Simulation summary

[r²SCAN+rVV10] MnPd6In [P4/mmm], Pb substituting for In, 1 in 4: energy of substitution = 0.7 eV
[r2SCAN meta-GGA] Ta3B4 [Immm], O substituting for B (9-fold site), 1 in 20: energy of substitution = -0.2 eV
[DFT (PBEsol)] orthorhombic BaLaCuSe3 [Pnma], Sr_{La} defect, site fraction 1/8: energy of substitution = 1.5 eV
[r2SCAN meta-GGA] La2PtAs2 [P63/mmc], P substituting for As (6-fold site), 1 in 12: energy of substitution = 0.1 eV
[r²SCAN+SOC] B2 PdIn, Lu_{In} defect, site fraction 1/16 (remark: doubtful: it includes the strain energy of another functional's geometry): energy of substitution = -1.3 eV
[DFT (PBEsol)] monoclinic BaAuSbTe3 [P2_1/m], Bi_{Te} defect (next to 1 Au and 2 Sb), site fraction 1/12: energy of substitution = 1.1 eV
[r²SCAN+SOC] B2 PdCu [Pm-3m], Re_{Cu} defect, site fraction 1/16 (remark: doubtful: it includes the strain energy of another functional's geometry): energy of substitution = 1.2 eV
[r²SCAN+D3(BJ)] trigonal ordered Hf0.75Zr0.25S1.75Te0.25 [P3m1], P_{S} defect (site 4 of 7), site fraction 1/28: energy of substitution = 2.9 eV
[r²SCAN+SOC] tetragonal ordered TiIn0.5Ga0.5 [P4/mmm], Hf_{Ti} defect, site fraction 1/16: energy of substitution = 0.1 eV
[DFT (PBEsol)] fluorite-type CoSi2 [Fm-3m], Fe_{Si} defect, site fraction 1/32: energy of substitution = 1.2 eV
[OFR2] tetragonal ordered Fe2CoSn0.5Si0.5 [P-4m2], Ru_{Fe} defect (13-fold site), site fraction 1/16 (remark: doubtful: it includes the strain energy of another functional's geometry): energy of substitution = -0.1 eV
[DFT (PBEsol)] hexagonal Ni3N [P6_322], Al_{Ni} defect, site fraction 1/18: energy of substitution = -0.7 eV